Computed values

HfZrO8Te2 (P2_1, monoclinic) / r2SCAN+D4 / ρ_calc: 7.04 g cm⁻³
CsNa2YCl6 (Pc) / r2SCAN+rVV10 / ρ_calc: 2.87 g cm⁻³ / cohesive energy of the solid: 3.95 eV atom⁻¹